Q: What does DFT-r2SCAN give for AgAu2Ba6P [R3]?
A: The formation enthalpy is -0.63 eV per atom.

Task: estimate the DFT-r2SCAN result for the 119Sn Mössbauer spectrum of Mg2In8Sn [C2/m].
Answer: Sn Mössbauer shift δ (w.r.t. CaSnO3 or SnO2) 2.46 mm/s, ΔE_Q(Sn) -0.40 mm/s, electric field gradient (EFG) V_zz at tin nuclei 4.68 ×10²¹ V/m² and quadrupole asymmetry parameter for tin 0.34

Q: What does DFT-r2SCAN give for BaPd3Al2 [P6/mmm]?
A: The ρλ product along the least favorable axis is 56.7 ×10⁻¹⁶ Ω m².

Q: What does DFT-r2SCAN give for Sr2CeCu2S5 [C2/m]?
A: The average Bader volume of Sr is 18.8 Å³, the average Bader volume of Ce is 18.0 Å³, the average Bader volume of Cu is 13.2 Å³ and the average Bader volume of S is 27.4 Å³.

Task: estimate the r²SCAN+rVV10 result for BeSiTe4Tl2 [I-42m].
Answer: calculated minimum direct band gap with spin-orbit coupling 0.49 eV

Q: What does DFT-HSE06 give for C6H4F8N2P4 [P-1]?
A: The calculated E_g (direct) is 5.20 eV and the calculated band gap including spin-orbit coupling is 5.15 eV.

Task: estimate the r²SCAN+SOC result for C14H16N2O [P-1].
Answer: spin-orbit-induced spin splitting in the valence band 0.00 meV, spin-splitting parameter α of the valence band 0.00 eV Å, CB spin splitting 0.00 meV and spin-splitting coefficient α_CB 0.00 eV Å

Q: What does DFT-r2SCAN give for AgPt5Zn6 [Cmmm]?
A: The 5d-projected electron count per Pt site in the occupied bands is 9.3, the centroid of the occupied Pt 5d PDOS (E_F = 0) is -3.51 eV, the 4d-projected electron count per Ag site in the occupied bands is 9.8, the centroid of the occupied Ag 4d PDOS (E_F = 0) is -5.60 eV, the 3d-projected electron count per Zn site in the occupied bands is 10 and the centroid of the occupied Zn 3d PDOS (E_F = 0) is -7.60 eV.

Task: estimate the r²SCAN+rVV10 result for NaSe3TlU [P2_1/m].
Answer: mean atomic volume 28.0 A^3/atom

Task: estimate the DFT-r2SCAN result for IrPtScZr [F-43m].
Answer: bulk modulus K 173 GPa

Task: estimate the DFT-r2SCAN result for KO4Os [I4_1/a].
Answer: atomisation energy per atom including spin-orbit effects 4.74 eV per atom

Task: estimate the r²SCAN+U shifted to the HSE06 gap result for CsCoVF6 [P-1].
Answer: refractive index (589 nm, 59° from c) 1.50, refractive index (589 nm, 43° from c) 1.53 and n(589 nm) at 3° from the a axis 1.54